First-principles data

adsorbed Ga monomer on the clean (001) surface of beta-Mo2N by rev-vdW-DF2 => distance to the nearest Mo atom (at its lowest site) 2.66 Å, height above the clean surface's outermost atom (at its lowest site) 1.33 Å, Bader charge (at its lowest site) -0.13 e, magnitude of its Hirshfeld spin moment (at its lowest site) 0.00 μB
a single B adatom on Mo(100) by DFT-PBEsol => distance to the nearest Mo atom (at the easiest hop's saddle) 2.09 Å, height above the clean surface's outermost atom (at the easiest hop's saddle) 0.38 Å, Bader charge (at the easiest hop's saddle) -0.66 e, magnitude of its Hirshfeld spin moment (at the easiest hop's saddle) 0.00 μB